Simulation summary

hexagonal CuIn intermetallic (space group P6/mmm) by optB86b-vdW → E_form 0.01 eV per atom
rhombohedral CdTiN₂ (cadmium titanium nitride) (space group R3̄m) by DFT-r2SCAN → E_form -0.75 eV per atom
Cd2HgZnSTe3 (space group Amm2) by DFT (LDA) → E_form -0.34 eV per atom
rhombohedral Ga₇P₃As₂Sb₂ (space group R3m) by PET-OMat-S (machine-learned potential) → E_form -0.26 eV per atom
orthorhombic NbVRh₄Sn₂ intermetallic (space group Cmmm) by RPA@PBEsol (remark: not the ground state; doubtful: it includes the strain energy of another functional's geometry) → E_form -0.53 eV per atom
tetragonal Cd₆SeTe₅ (space group P4̄m2) by DFT-HSE06 (remark: doubtful: it includes the strain energy of another functional's geometry) → E_form -0.60 eV per atom
triclinic CsSnSe₃ (cesium tin selenide) (space group P1̄) by DFT-r2SCAN → E_form -0.82 eV per atom
Ti2WAl9 (space group Fmmm) by DFT (LDA) (remark: doubtful: it includes the strain energy of another functional's geometry) → E_form -0.36 eV per atom
trigonal SnHfS₂Te₂ (space group P3m1) by optPBE-vdW → E_form -0.74 eV per atom
cubic TaAlAg₄ intermetallic (space group F4̄3m) by MACE-MPA-0 (machine-learned potential) → E_form 0.50 eV per atom
Na2BeGeSe3S (space group P1) by DFT-r2SCAN → E_form -0.93 eV per atom
triclinic LaIn₂AuO₆ (lanthanum indium gold oxide) (space group P1̄) by DFT-r2SCAN → E_form -1.84 eV per atom
rhombohedral Sc₂ZnHfO₆ (scandium zinc hafnium oxide) (space group R3) by DFT-HSE06 → E_form -3.26 eV per atom
cubic AgIn₂ intermetallic (space group Fm3̄m) by DFT-r2SCAN → E_form -0.06 eV per atom
rhombohedral Al₄BNAs₄ (space group R3m) by r2SCAN+SOC → E_form -0.38 eV per atom
3R-ScCuO₂ by WC (remark: doubtful: it includes the strain energy of another functional's geometry) → E_form -2.48 eV per atom
ZrNiAl-type SnPdLa by MS1 (remark: doubtful: it includes the strain energy of another functional's geometry) → E_form -1.03 eV per atom
hexagonal TiVInC (titanium vanadium indium carbide) (space group P6₃mc) by DFT-HSE06 → E_form -0.64 eV per atom
rhombohedral CdHgZn₃Se₅ (cadmium mercury zinc selenide) (space group R3m) by DFT-r2SCAN → E_form -0.68 eV per atom
hexagonal LaAuSb (lanthanum gold antimonide) (space group P6₃mc) by rSCAN → E_form -1.02 eV per atom
Pb2GeSiO8 (space group C2/m) by DFT-PBEsol → E_form -1.42 eV per atom
cubic Hf₂Ir₆C (hafnium iridium carbide) (space group Fm3̄m) by DFT-HSE06 (remark: doubtful: it includes the strain energy of another functional's geometry) → E_form -0.79 eV per atom
monoclinic LiAuP₂ (lithium gold phosphide) (space group C2/m) by DFT-r2SCAN → E_form -0.41 eV per atom
Cd5Se2Te3 (space group R3m) by r2SCAN+D3(BJ) (remark: doubtful: it includes the strain energy of another functional's geometry) → E_form -0.59 eV per atom